According to rev-vdW-DF2, PtCl(CO)(ads) → Pt(CO)(ads) + Cl(ads) on Si-terminated PtSi(011) (axes b < a < c) has a transition-state Pt–Cl bond length for the bond being broken of 2.81 Å, a modulus of the imaginary harmonic frequency of the transition structure on a rigid slab of 30 cm-1, a Bader charge on the adsorbate in the transition state (net) of -1.03 e and a ΔZPE‡ (forward) of 0.00 eV.